Computed values

cubic cobalt disilicide (#225), cleavage along a (111) plane decorated with B interstitials, fluorite-type structure, 2.05 B per nm² or 1 per 4 primitive cells of the plane, neutral cell, cut between atomic planes 1.53 Å apart, with Si outermost on both sides
functional: r2SCAN+rVV10 on r2SCAN geometries
remark: not checked against measurements
change in the rigid work of separation per B atom (from the pure crystal's): -0.87 eV
peak traction (in rigid separation, estimated at r2SCAN's peak opening): 28.4 GPa
relative change in the peak traction (from the pure crystal's, estimated at r2SCAN's peak opening): -10.7 %